DFT results

| Crystal | Symmetry | Theory | Remark | Result |
|---|---|---|---|---|
| CsRbK2Au2Sb2 | Pm, monoclinic | DFT (PBEsol) | - | shear sound speed (polycrystalline) 1.105 km s⁻¹; θD from elastic constants 111.9 K |
| In3AlSb4 | Pmm2, orthorhombic | evGW@r2SCAN | - | theoretical band-gap energy 0.81 eV |
| Mg2BeZn3Te6 | P3m1, trigonal | DFT (r2SCAN) | doubtful | directionally averaged lattice thermal conductivity κL at 300 K 9.051 W/mK; lattice contribution to the c-axis thermal conductivity at 300 K 6.376 W/mK; isotopically pure lattice thermal conductivity κ_pure at 300 K, averaged over x, y and z 9.390 W/mK |
| Li2CdThTe4 | P2/m, monoclinic | r2SCAN+SOC | doubtful: it includes the strain energy of another functional's geometry | formation energy from the elements -1.07 eV/atom |